{"formula": "sodium hexafluorophosphate (NaPF₆)", "sg": "Fm3̄m, no. 225", "case": "(001) surface plane, 3.9 Å film", "xc": "PBE0@PBE", "electron affinity [eV]": 1.26}
{"formula": "NiSnO2", "case": "sheet", "xc": "DFT-PBE", "electron affinity [eV]": 4.01}
{"formula": "chalcopyrite copper aluminum sulfide", "sg": "I4̄2d, no. 122", "case": "(110) surface plane, 3.7 Å film", "xc": "DFT-PBEsol", "electron affinity [eV]": 3.35}
{"formula": "orthorhombic CaCl2", "sg": "Pnnm", "case": "(010) surface, 16.2 Å film", "xc": "DFT-PBEsol", "electron affinity [eV]": 2.58}
{"formula": "zinc blende SiGe", "case": "(110) surface plane, 13.7 Å film, hydrogen-capped", "xc": "DFT-PBEsol", "electron affinity [eV]": 3.59}
{"formula": "2H-WSSe", "case": "sheet, 2 layers", "xc": "HSE06@PBE", "remark": "doubtful", "electron affinity [eV]": 2.98}
{"formula": "InAlGa₂P₄", "sg": "Cm, no. 8", "case": "(010) surface plane, 4.0 Å film", "xc": "DFT-PBE", "electron affinity [eV]": 3.71}
{"formula": "ScTlSe₂", "sg": "R3̄m, no. 166", "case": "(112̄0) surface plane, 5.8 Å film", "xc": "DFT-PBEsol", "electron affinity [eV]": 3.88}
{"formula": "Sn₂Pt₂S₇Se", "sg": "Cm, no. 8", "case": "sheet, 2 layers", "xc": "PBE+D3(BJ)", "remark": "doubtful", "electron affinity [eV]": 5.02}
{"formula": "GeBi₂S₂Te₂", "sg": "R3̄m, no. 166", "case": "(101̄1) surface plane, 10.6 Å film", "xc": "DFT-r2SCAN", "electron affinity [eV]": 4.64}
{"formula": "Sn2SeS3", "sg": "P-3m1", "case": "sheet, 3 layers", "xc": "DFT (LDA)", "electron affinity [eV]": 5.54}
{"formula": "SnPbSeTe", "sg": "P4/nmm, no. 129", "case": "(100) surface plane, 8.8 Å film", "xc": "DFT-HSE06", "electron affinity [eV]": 3.66}
{"formula": "ScAlN₂", "sg": "R3̄m, no. 166", "case": "(101̄0) surface plane, 3.5 Å film", "xc": "DFT-PBEsol", "electron affinity [eV]": 2.65}
{"formula": "tetragonal AIS", "case": "(110) surface plane, 4.2 Å film", "xc": "HSE06@PBE", "electron affinity [eV]": 3.89}
{"formula": "Sb4SSeTe4", "sg": "C2/m", "case": "sheet, 1 layer", "xc": "r²SCAN+D3(BJ)", "electron affinity [eV]": 4.11}
{"formula": "B₂PN", "case": "sheet", "xc": "DFT (LDA)", "electron affinity [eV]": 3.51}